formula & symmetry & system & functional & result \\
\hline
TlSe-type In0.5Ga0.5Se & - & +3.6% (001) biaxial strain & DFT (PBEsol) & volume 26.0 Å³/atom \\
dolomite CaMgC2O6 & R-3 & +1.6% uniaxial strain along [11-20] & PET-OMAD-S (machine-learned potential) & energy relative to the unstrained cell 1.198 meV/atom; uniaxial stress, positive in tension 2.204 GPa \\